LAK on r²SCAN geometries gives an O atom (bonded to 1 In, 1 Ga and 1 Zn; 3.25 Å from the defect) at an O vacancy (charge 0; the missing O was bonded to 1 Ga and 2 Zn; nearest metals Zn at 1.7 Å, Ga at 1.9 Å, Zn at 2.5 Å, Zn at 3.3 Å and Ga at 3.8 Å) in low-density a-InGaZnO₄ (ρ = 5.53 g/cm³) (remark: such values missed their lab check; a learned potential made the glass; it may ionize in a larger cell) a quadrupole coupling C_Q of ¹⁷O of 3.55 MHz.